Computed values

compound	symmetry	system	functional	remark	result	experimental value
C12H10Br2ZnN2O4	P-1, No. 2	fixed C12H10Cl2ZnN2O4 cell	rVV10	-	m_h* (harmonic average over directions) 0.911 m0	-
AgZnGaS3	Cm, No. 8	-1% (001) biaxial strain	DFT-PBEsol	doubtful	m_h* (harmonic average over directions) 1.005 m0	-
carbon tetrafluoride	Cmc21, No. 36	at 3 GPa	rev-vdW-DF2	doubtful	m_h* (harmonic average over directions) 5.138 m0	-
Cs2TaOCl5	I4mm, No. 107	-	rSCAN	-	m_h* (harmonic average over directions) 2.250 m0	-
bismuthinite (Bi2S3)	Pnma	-	r2SCAN+rVV10	-	m_h* (harmonic average over directions) 1.809 m0	-
Ag3AuHg2O8	P-1	-2% uniaxial strain along [100]	DFT-PBEsol	-	m_h* (harmonic average over directions) 2.464 m0; E_strained − E_unstrained 1.619 meV/atom; σ (uniaxial, tension positive) -1.885 GPa	-
Al7Sb5As2	R3m, No. 160	-	TASK	-	m_h* (harmonic average over directions) 0.300 m0	-
chalcopyrite-type zinc silicon phosphide	-	-0.8% (001) biaxial strain	mBJ	-	m_h* (harmonic average over directions) 0.484 m0	unstrained ZnSiP2 (I-42d): hole mass = 0.4 m_e